## amorphous SiO2 with 4.1 Si-CH3 per nm², surface O atom (bonded to 2 Si, and to Zr of the adsorbate; 1.5 Å below the adsorbate-free surface's top heavy atom; one of 2 alike) beside intact adsorbed ZrCl4, coverage 0.69 per nm²
r²SCAN+rVV10 results
remark: one small patch, and a learned potential made the glass; at best metastable, as a reacted form is lower
O-Si bond length (min): 1.63 Å
max. O-Si bond distance: 1.66 Å
O–Zr bond length to the adsorbate: 2.39 Å